Calculated properties

An O atom (bonded to 3 In; 2.04 Å from the defect) at an O vacancy (charge +2; the missing O was bonded to 3 In; nearest metals In at 2.2 Å, In at 2.3 Å, In at 2.4 Å, In at 3.1 Å and In at 3.2 Å) in am-In2O3 was studied in DFT (r2SCAN) (remark: not checked against measurements; a learned potential made the glass; without the cell's charged background, about 0.2 eV higher per unit of positive charge; with the core hole its sign may differ), where its O 1s binding energy shift in the initial-state approximation, relative to the O mean in the pristine film equals 0.23 eV and its initial-state O 1s core-level shift (CLS) from the same atom's binding energy in the pristine structure equals 0.28 eV.

Within r2SCAN+rVV10, mixed H/I-terminated Si(110), made from the one-H-per-top-Si-atom surface by replacing 7.2 H per nm² with I (periodic surface cell, 1.25 nm² in area) (remark: a rebuilt layer, which a real surface needn't reach; from a provisional projection) is found to have an initial-state average ICOHP of the back bonds to Si left unbroken, for surface Si that gains 1 added I neighbours of -5.57 eV and a mean ICOHP of remaining silicon–silicon back bonds after the modification at surface Si attached to 1 added I of -5.38 eV.

Within r2SCAN+rVV10//rev-vdW-DF2, N2O adsorbed on Rh(111) precovered with 1.9 (EtCp) per nm² (1.57 nm² cell) (remark: the same calculation in rev-vdW-DF2 missed its lab check on clean surfaces; the slab's lower magnetic state isn't used; the clean surface's cell may differ in width) is found to have a coverage-induced change in adsorption energy from the clean surface (positive if weaker) of -0.27 eV.

AlH(CH3)2* → AlH(CH3)* + CH3* on Al-terminated Al3Ta(110) with 3.6 N(CH3)2 nm⁻² preadsorbed (slab area 1.4 × 10⁻¹⁴ cm² per cell) was studied in RPBE//rev-vdW-DF2 (remark: the layer rearranges into a higher form than its reference, and a lower one may exist; only an estimate, as no saddle converged), where its ΔETS relative to the clean surface (gas-phase reference for both) equals 0.89 eV.

Within RPBE at r2SCAN's lattice, Si_{In}-Va_{In} in CuAu-I ordered In0.5Ga0.5As (In and Ga in alternate (001) planes (the real alloy is mostly random), charge -2, Cs symmetry, local vibrational mode: the 3rd highest of 3) is found to have a harmonic frequency calculated in the 64-atom host supercell with one k-point of 336 cm⁻¹.

Mn_{Si} in Si2N2O (Cmc21, #36) (charge 0, spin 3/2, about C1 symmetry, nucleus: Mn with 1 O at 1.77 Å and 3 N at 1.81 to 1.84 Å, part of the defect and with the most spin) was studied in hybrid DFT (HSE06) (remark: not checked against measurements; the sign means little, as η is near 1), where its manganese-55 quadrupolar coupling constant equals -74.5 MHz and its ηQ equals 0.99.

Ni_{Y} in bixbyite Y2O3 (6-coordinate Y site, mean Y–O bond length 2.28 Å, spin-only moments 2 μB (charge -1) and 1 μB (charge -2), charge -2 in a higher-lying local minimum) was studied in DFT (r2SCAN) (remark: a real capture probably passes through an excited state; one vibration describes it poorly; the host also self-traps holes; from an extrapolated curve; such barriers missed their lab check, and real ones can be far lower), where its classical barrier to hole trapping by the defect in charge state -2, from configuration-coordinate curves equals 1.22 eV and its Marcus hole-capture barrier, q = -2 equals 0.74 eV.

The band of the torsion of OH bonded to Si (mixed with the torsion of OH bonded to B; one mode per cell) at the reacting site before the step B-O-H* + HfCl4 → B-O-HfCl3* + HCl (earlier: BCl3 binds at O-H and loses Cl as HCl, then H2O replaces the grafted group's Cl with OH, releasing HCl (twice)) on α-cristobalite SiO2(101) slab bearing 4.9 single silanols (≡Si-OH) per square nanometer of surface (computational cell 1.6 nm² in area) was studied in rev-vdW-DF2 (remark: such values missed their lab check in r2SCAN+rVV10), where its ω_harm equals 544 cm⁻¹.

Within r2SCAN-D4//ωB97X-D3(BJ), the gas-phase dissociative ionization e⁻ + Sc(OH)(OiPr)2 → Sc(OiPr)2⁺ + OH + 2 e⁻ (remark: not checked against measurements) is found to have a thermochemical threshold at 0 K of 10.69 eV.

Within B3LYP-D4/C-PCM, the first transition state in the aqueous oxidation of the Si-Si bond of SiH2-Si on an edge of a ten-atom cage cut from silicon and capped with H, as on a (100) face (a cluster model of silicon) by H2O2 with F⁻ (3 further explicit waters, etchant at 1 mol/L, its parts already together, multistep oxidation; at this point: Si-O forms and 2 H transfers) is found to have a Si–Si distance to the leaving group of 2.428 Å, a magnitude of the unstable-mode frequency of 341 cm⁻¹, a r(Si–O, forming) of 2.205 Å and an angle θ between the incipient bond and the bond to the leaving group (LG) of 176 deg.

Within optB88-vdW//rev-vdW-DF2, the reaction Si(CH3)2(OCH(CH2N(CH3)2)(CH3))* → dmap* + Si(CH3)2* on Ni(111) (dmap: 1-dimethylamino-2-propoxide) (remark: the same calculation in rev-vdW-DF2 missed its lab check) is found to have a barrier height from the adsorbed reactant to the transition state of 0.82 eV.

Within LAK on r2SCAN geometries, a Zn atom (bonded to 4 O; 3.38 Å from the defect) at an O vacancy (charge +2; the missing O was bonded to 2 Ga and 1 Zn; nearest metals Zn at 2.1 Å, Ga at 2.4 Å, Ga at 2.6 Å, Ga at 2.9 Å and Ga at 3.2 Å) in a-Ga-Zn-O (cation ratio Ga:Zn = 5:1) (remark: such values missed their lab check; a learned potential made the glass) is found to have an electric quadrupole interaction constant C_Q(⁶⁷Zn) of 43.4 MHz.

Within DFT (r2SCAN), an O atom (bonded to 4 In; 2.81 Å from the defect) at interstitial H (charge +1; as a hydroxyl; nearest metals In at 2.5 Å, In at 2.6 Å, Ga at 2.6 Å, In at 3.0 Å and In at 3.3 Å) in a-In-Ga-O (cation ratio In:Ga = 2:1) (remark: such values missed their lab check; a learned potential made the glass) is found to have an oxygen-17 quadrupolar coupling C_Q of 2.31 MHz and an asymmetry parameter η of the electric field gradient tensor of 0.81.

P63mc 4H-SiC with 2.78% Ti occupancy of the Si sublattice (1.3×10²¹ cm⁻³) (ordered neutral k-site dopants, 4 C neighbors, undoped-host lattice (r2SCAN), site sym. 3m, w/o SOC) was studied in LAK on r2SCAN geometries (remark: not checked against measurements; another form is close in energy, and other methods may prefer it), where its host-band free-carrier count per dopant equals 0.00.

Within r2SCAN ΔSCF, an O atom (bonded to 2 Hf at 2.01 to 2.18 Å and 1 Ta at 2.03 Å; 2.2 Å from the defect's centre; 2.1 Å into the amorphous HfO2 from the electrode's outer plane) at interstitial H (1.8 Å into the amorphous HfO2 from the electrode's outer plane) in a stack of amorphous HfO2 layer between (001)-oriented TaN electrodes with an additional 4.8 oxygen atoms per square nanometre (remark: atoms' shifts narrowly missed their lab check; one small model of the interface; the stack has a lower, rebuilt form; the oxide's binding energies are probably too high) is found to have an O 1s XPS peak position in binding energy (EF = 0, calibrated to one measured peak) of 530.29 eV.

polar orthorhombic (Pca21) HfO2 with Ca on 6.25% of the cation sites and Nb on 12.5% of the cation sites (stress-free, one quasi-random Hf26Nb4Ca2O64 cell) was studied in DFT-PBEsol (remark: not checked against measurements), where its K_VRH equals 204 GPa and its shear modulus G (VRH) equals 101 GPa.

Within PBEsol on HSE06 geometries, Fe_{La} in hexagonal La2O3 (P-3m1, #164) (charge +1, spin 3, about Cs symmetry, nucleus: La with 7 O at 2.31 to 2.68 Å, 5.97 Å from the atom with the most spin) (remark: hardly checked against measurements for such a metal; not a gapped ground state in this method; the isotropic part lacks core polarization) is found to have a ¹³⁹La isotropic hyperfine coupling constant of -3.30 MHz and a b(¹³⁹La) (A∥ = a_iso + 2b) of 3.91 MHz.

Within RPBE//rev-vdW-DF2, Cu(cyclo[CCH2CH2CHCHCH2CH2CH])(hfac) adsorbed on Al/Cu-terminated θ-CuAl2(101) (hfac: hexafluoroacetylacetonate) (remark: the same calculation in rev-vdW-DF2 missed its lab check) is found to have a formation energy relative to Cu(s), CH4(g), H2O(g), HF(g) and H2(g) of 21.38 eV.

one H2O molecule on suspended single-layer hexagonal BN containing a triangular four-atom vacancy, one N and its three neighbours removed, with 6 edge atoms each passivated by a single H was studied in transition-state theory on r2SCAN+rVV10 (remark: not checked against measurements; rough, by a factor of ten or more; no tunnelling), where its common logarithm of the passage rate in s⁻¹ through one opening from gas at 1 bar and 25 °C equals -4.2, its log10(A/s⁻¹) for barrier crossing through the sheet, per pore, from the gas at 1 bar and 25 °C equals 3.0, its common logarithm of the passage rate in s⁻¹ through one opening from gas at 1 bar and 400 °C equals 0.7 and its log10(A/s⁻¹) for barrier crossing through the sheet, per pore, from the gas at 1 bar and 400 °C equals 3.9.

Ar migration by the interstitial mechanism in wurtzite BeO (P63mc) (path: the lowest for long-range travel, charge 0) was studied in DFT (r2SCAN) (remark: a rival form or path lies close; not checked against measurements), where its lowest principal value of the migration dipole tensor, P_saddle − ⟨P_ground⟩ with the ground state averaged over its orientations (positive when it dilates the lattice) equals -23.2 eV, its ΔP2 (ΔP1 ≤ ΔP2 ≤ ΔP3), principal values of the saddle-point elastic dipole minus the orientation-averaged ground-state dipole, positive = expansive equals 1.0 eV and its highest principal value of the activation elastic dipole tensor (saddle point minus orientation-averaged ground state, positive for expansion) equals 19.3 eV.

Within HISS, a Ge_Ga substituent at a Ga dangling-bond site with three N back-bonds near the SiO2/polar-GaN interfaces (interface 1 (SiO2 on Ga-polar GaN(0001)), 0.6 Å into the GaN) (remark: one site in one model; the defect moves or rebonds away from this site; the same calculation in HSE06 missed its lab check) is found to have a defect transition level (+2/+1) above EV of GaN of 1.59 eV.

the SnS-type SnTe monolayer (at +2% strain along the armchair axis with the other axis held, in a form that is relaxed from a start with the two planes slid opposite ways, and the metals close together between the chalcogens, on the polar form's lattice) was studied in DFT-PBEsol (remark: not checked against measurements), where its energy relative to the polar phase equals 220.74 meV per 4-atom cell.

Within BEEF-vdW on rev-vdW-DF2 geometries, an ordered monolayer of the phosphonic acid C18H39O3P (R-PO(OH)2 → RPO3H* + ½ H2, R = octadecyl) on bare Co(0001) surface (3.17 molecules per square nanometre, with 1 in the computational cell) (remark: not checked against measurements) is found to have an energy change per molecule on reaction of the gas with the uncoated surface (negative if energy is released) of -2.29 eV and a substrate work function before coating of 5.13 eV.

Within DFT (r2SCAN), Ag on Zn's site next to a vacancy of Zn in zinc-blende ZnS (F-43m) (in its lowest form at each charge) (remark: not checked against measurements) is found to have a relaxation volume in charge state -2 with the Fermi level at the valence band maximum of -2.1 Å3, a relaxation volume in charge state -2 with the Fermi level at the conduction band minimum of -20.9 Å3, a (dE_f/dε_∥)_min over orientations, (001) biaxial strain, tension positive, q = -2, EF = E_VBM of -6 meV/%, a (dE_f/dε_∥)_max over orientations, (001) biaxial strain, tension positive, q = -2, EF = E_VBM of 36 meV/%, a rate of change of the formation energy with uniaxial-stress tensile strain along [110], q = -2, Fermi energy at the valence band edge, lowest value over orientations of -5 meV/% and a max. dE_f/dε over orientations (uniaxial stress ∥ [110], tensile ε > 0, q = -2, EF = E_VBM) of 42 meV/%.